First-principles data

At the r2SCAN molecular dynamics level, the recoil ejection of AlF2 from the surface of rearranged form of amorphous Al2O3 with F, then modified (O replaced by 2 F: 0.9 per nm²) (kick along the outward normal to the group AlF2 as a whole, which has 2 Al-O bonds to the surface and whose Al lies 1.32 Å below the highest atom, 1.11 nm² cell at 0 K, one trajectory after a recoil of 15.64 eV) (remark: a learned potential made the glass) shows a magnetic moment summed over the atomic spheres of the AlF$_{2}$ at 67.79 fs of 0.00 μ_B, a magnetic moment summed over the atomic spheres of the AlF$_{2}$ at 86.89 fs of 0.00 μ_B and a magnetic moment summed over the atomic spheres of the AlF$_{2}$ at 113.53 fs of 0.15 μ_B.